compound	space group	case	theory	remark	result
elementary step cyclo[CH(SiI₂)CHCHCHCH]* → cyclo[CH(SiI)CHCHCHCH]* + I* on the Si/Ti-terminated Ti₅Si₃(0001) surface	-	-	RPBE//rev-vdW-DF2	the surface itself rearranges; the program warned about an electronic state	activation barrier from the adsorbed reactant 0.55 eV
clean Mo(110)	-	band of the symmetric C-H stretch of CH3 bonded to C (one mode per cell) at the reacting site after the step Pt(MeCp)Me3 → Pt(MeCp)Me2* + Me*, cell covering 1.1 square nanometres	r2SCAN+rVV10	such values missed their lab check in r2SCAN+rVV10; other bonds also changed, which the equation doesn't show; the product may have lower forms	harmonic wavenumber 2967 cm-1; anharmonic wavenumber (Morse estimate) 2833 cm-1; harmonic wavenumber with D in place of H 2136 cm-1
H-covered Si(001)-2×1	-	reaction GaCH3(g) + H* → GaH(CH3)* (insertion in a surface bond) at a surface Ge atom next to Ge, 2.36 nm² cell	r2SCAN+rVV10	not checked against measurements	activation barrier (from the adsorbed state) 0.65 eV; transition-state energy (relative to the separated reactants) -0.03 eV; reverse barrier 1.51 eV
clean TiN(100)	-	surface Ti atom (bonded to 5 N, and to Cl of the adsorbate; 0.1 Å below the adsorbate-free surface's top heavy atom; one of 2 alike) beside intact adsorbed AlMeCl2, θ = 0.86 nm⁻²	r2SCAN ΔSCF on r2SCAN+rVV10 geometries	its lab check passed, but had no case like this	core-level Ti 2p3/2 binding-energy shift (relative to the substrate's own line) 0.07 eV; initial-state part of the Ti 2p3/2 shift (relative to the substrate's own line) 0.16 eV; final-state (screening) part of the Ti 2p3/2 shift (relative to the substrate's own line) -0.09 eV
TiSi₂O₆ (amorphous)	-	reaction Ti-O + NH3 → Ti-NH2 + H-O of one molecule with one Ti-O bond, one 2.18 Å bond screened for low product energy, nearest neighbours 6 O for the attacked Ti and 3 Ti for the leaving O, whose remaining bonds lie 92° and 98° from this one	r2SCAN+rVV10	not checked against measurements; a learned potential made the glass; other bonds change too; the search is unsure in glasses with a metal	energy of the molecule beside the bond before it reacts (relative to the free gas and the empty glass) -1.02 eV
hexagonal gallium nitride	-	Mn_Ga-O_N associate, charge +1, spin 2, about Cs symmetry, nucleus: N with 1 Mn at 1.93 Å and 3 Ga at 1.97 to 1.98 Å, 1.93 Å from the atom with the most spin	r2SCAN on HSE06 geometries	-	quadrupole coupling eQVzz/h of ¹⁴N 0.91 MHz; net spin on the atom (in its Voronoi cell) -0.047 electrons
cuprite (cuprous oxide)	-	Zn_Cu-Hᵢ associate, lowest-energy configuration for each charge state	hybrid DFT (HSE06)	the supercell may bias an open shell's anisotropy; a charge isn't stable at this strain; not checked against measurements	transition level above the valence band top at a hydrostatic volume change of -1.5% (0/-1) 2.057 eV; transition level above the valence band top at a hydrostatic volume change of +1.5% (0/-1) 2.212 eV; transition level above the valence band top at +2% biaxial strain in the (001) plane in the most favourable orientation (0/-1) 2.028 eV; transition level above the valence band top at -1% strain under uniaxial stress along [110] in the most favourable orientation (0/-1) 2.104 eV; transition level above the valence band top at +1% strain under uniaxial stress along [110] in the most favourable orientation (0/-1) 2.106 eV
HZO	Pc, #7	Ta_Hf-V_O associate, polar orthorhombic phase, Hf and Zr in alternate (001) planes, charge 0, spin 1/2, on the O site with 2 Hf and 2 Zr at a mean 2.19 Å, about C1 symmetry, nucleus: Zr with 6 O at 2.07 to 2.36 Å, 3.27 Å from the atom with the most spin	DD-PBE0 on HSE06 geometries	not checked against measurements	quadrupole coupling eQVzz/h of ⁹¹Zr -19.9 MHz
a bilayer of GaSe-type Ga2SeTe (Te-Ga-Ga-Se from the bottom) on SnSe2 sliding from AbC AccA to AbC BaaB stacking	-	sites lettered from the bottom, anions in capitals, strained to a common lattice	HSE06-D3(BJ) on r2SCAN+rVV10 geometries	not checked against measurements	change in the electrostatic potential step (vacuum above minus below) -78.6 mV; switchable 2D polarization (half the magnitude of the change in the vertical dipole per area) 0.348 pC/m
gaseous As(NCO)3	-	name: tris(isocyanato)arsine	binary-encounter-Bethe (BEB) theory on G0W0 levels//ωB97X-D3(BJ)	not checked against measurements	electron-impact ionization rate coefficient (Maxwellian electrons, kT = 2 eV) 1.9e-16 m³/s; electron-impact ionization rate coefficient (Maxwellian electrons, kT = 3 eV) 2e-15 m³/s; electron-impact ionization rate coefficient (Maxwellian electrons, kT = 5 eV) 1.5e-14 m³/s; electron-impact ionization rate coefficient (Maxwellian electrons, kT = 10 eV) 9.3e-14 m³/s
In-Ga-O in the amorphous phase (In:Ga at. ratio 1:1)	-	O atom (bonded to 3 Ga; 2.73 Å from the defect) at interstitial H (charge +1; as a hydroxyl; nearest metals Ga at 2.5 Å, In at 2.6 Å, In at 2.9 Å, Ga at 3.1 Å and Ga at 3.2 Å)	HSE06 on r2SCAN geometries	such values missed their lab check; a learned potential made the glass	quadrupole coupling C_Q of ¹⁷O 3.95 MHz
gaseous C2F	-	name: fluoroethynyl radical	binary-encounter-Bethe (BEB) theory on G0W0 levels//ωB97X-D3(BJ)	not checked against measurements	electron energy at the peak of the ionization cross section 88 eV
F-43m phase of GaP with Ge-for-P substitution at 6.25% of the P positions (doping level 1.5×10²¹ cm⁻³)	-	neutral dopants arranged periodically, fixed undoped r2SCAN cell, without spin-orbit interaction	DFT (r2SCAN)	the same calculation in HSE06 missed its lab check	calculated change in the band gap (undoped host with as many holes in jellium) 0.047 eV; optical effective mass (undoped host with as many holes in jellium) 0.488 m_e; unscreened plasma energy (undoped host with as many holes in jellium) 2.09 eV
4H-silicon carbide	-	Al_Si-F_C associate, 4H polytype, charge +2, on the C site with 4 Si at 1.89 Å and the Si site with 4 C at 1.89 to 1.90 Å, atom: F with 2 Si at 1.89 to 2.35 Å and 1 Al at 2.02 Å, part of the defect	HSE06 ΔSCF on r2SCAN geometries	such values missed their lab check, which had only other elements	core-level F 1s binding-energy shift (relative to F on C's site at charge +1) 0.73 eV
β-Si₃N₄(0001) slab with 6.0 NH₂ and 6.0 NH surface sites per nm²	-	reaction N-H* + AlH3(NEtMe2) → N-AlH2(NEtMe2)* + H2 (first ligand exchange), calculated in a cell of 1.50 square nanometers	RPBE//r2SCAN+rVV10	not checked against measurements; includes a rearrangement after desorption	desorption energy of the gaseous product -0.44 eV
aqueous reaction Si(OH)₃-NHSiH₃ + OH⁻ (Si–N scission, SiN_x cluster model)	-	explicit solvation by 4 further H2O, 1 mol dm⁻³ etchant, by an associative mechanism	ωB97M-V/SMD//B3LYP-D4	this method missed its lab check; in ωB97M-V/SMD it lies below a neighboring minimum, so is no barrier from that side	Gibbs energy of the third transition state relative to the separated reactants (Si-N breaks and H transfer, 25 °C) 25.7 kJ/mol
a-InGaZnO₄	-	Zn atom (bonded to 4 O; 3.87 Å from the defect) at an O vacancy with one H 2.3 Å away (charge -1; as H on metal; the missing O was bonded to 1 In and 2 Ga; the metals nearest to the vacant site are Ga at 1.5 Å, Zn at 1.6 Å, Zn at 2.3 Å, Ga at 2.5 Å and Ga at 3.0 Å)	DFT (r2SCAN)	such values missed their lab check; a learned potential made the glass; metals trap two of the electrons, and in HSE06 such forms are almost never as stable as charge +1; the sign means little, as η is near 1	quadrupole coupling C_Q of ⁶⁷Zn 19.7 MHz; field-gradient asymmetry η 0.96
amorphous In-Zn oxide (In:Zn = 1:1)	-	Zn atom (bonded to 4 O; 3.08 Å from the defect) at interstitial H (charge -1; as H on metal; nearest metals Zn at 1.6 Å, In at 2.0 Å, Zn at 2.4 Å, Zn at 2.7 Å and Zn at 3.1 Å)	LAK on r2SCAN geometries	such values missed their lab check; a learned potential made the glass; usually not the lowest form at this charge; includes a lasting rearrangement of the glass	quadrupole coupling C_Q of ⁶⁷Zn 32.5 MHz
Ga-Zn-O in the amorphous phase (Ga:Zn at. ratio 1:1)	-	O atom (bonded to 2 Ga and 2 Zn; to 1 Ga and 2 Zn without the defect; 1.99 Å from the defect) at an O vacancy holding two H (charge +2; as one H on metal and a hydroxyl; the missing O was bonded to 2 Ga and 1 Zn; nearest metals Ga at 1.5 Å, Zn at 2.4 Å, Ga at 2.5 Å, Zn at 3.1 Å and Zn at 3.3 Å)	DFT (r2SCAN)	such values missed their lab check; a learned potential made the glass	quadrupole coupling C_Q of ¹⁷O -1.77 MHz; field-gradient asymmetry η 0.75
AlAs (space group F-43m) doped with 6.8×10²⁰ cm⁻³ Zn occupying 3.12% of the Al sublattice	-	neutral dopants arranged periodically, fixed undoped r2SCAN cell, without spin-orbit interaction	TASK on r2SCAN geometries	the same calculation in HSE06 missed its lab check	calculated change in the band gap (undoped host with as many holes in jellium) 0.028 eV; optical effective mass (undoped host with as many holes in jellium) 0.557 m_e; unscreened plasma energy (undoped host with as many holes in jellium) 1.30 eV
conversion of surface-bound Al(CH₃)₃ and NiCl₂ into surface-bound Al(CH₃)₃Cl and NiCl on Ni(111)	-	-	harmonic transition-state theory on r2SCAN+rVV10//rev-vdW-DF2	the same calculation in rev-vdW-DF2 missed its lab check on barriers; only an estimate, as no saddle converged	log10 of the forward rate constant in s⁻¹ (200 °C, per site at unit coverages) 7.1; log10 of the forward rate constant in s⁻¹ (300 °C, per site at unit coverages) 7.9; log10 of the forward rate constant in s⁻¹ (400 °C, per site at unit coverages) 8.5
aqueous cleavage of the Si-O bond of Si(OH)2-O in the ring Si(OH)2O(SiH2O)3 (a cluster model of SiO2) by HO2⁻ (keeping its O-O bond)	-	explicit solvation by 3 further H2O, 1 mol dm⁻³ etchant, by an associative mechanism	ωB97M-V/SMD//B3LYP-D4	this method missed its lab check	Gibbs energy of the reactant complex relative to the separated reactants (25 °C) -19.5 kJ/mol; Gibbs energy of the first transition state relative to the separated reactants (Si-O forms, 25 °C) 24.7 kJ/mol; Gibbs energy of the intermediate relative to the separated reactants (adduct, 25 °C) 0.6 kJ/mol; Gibbs energy of the second transition state relative to the separated reactants (Si-O breaks, 25 °C) 38.2 kJ/mol; Gibbs energy of the product complex relative to the separated reactants (25 °C) 0.3 kJ/mol
interstitial H near the interface of SiO2 on GaN(1-100)	-	0.1 Å into the amorphous SiO2 from interface 1, bonded to 1 O at charge +1, bonded to 1 Si at charge -1	TASK	one site in one model; a metastable level in HSE06; the H stays a proton, with its electrons on the stack's own atoms; the same calculation in HSE06 missed its lab check	transition level above valence band of GaN (0/-1) 1.92 eV
alpha-alumina	-	Ca_Al-Hf_Al associate, charge +2, spin 1, about C1 symmetry, nucleus: O with 3 Al at 1.87 to 1.94 Å, 1 O at 2.13 Å and 1 Ca at 2.14 Å, 5.83 Å from the atom with the most spin	PBEsol on HSE06 geometries	-	isotropic ¹⁷O hyperfine coupling a -22.9 MHz; axial ¹⁷O hyperfine coupling b (A∥ = a + 2b) -30.1 MHz; quadrupole coupling eQVzz/h of ¹⁷O -5.09 MHz; net spin on the atom (in its Voronoi cell) 0.373 electrons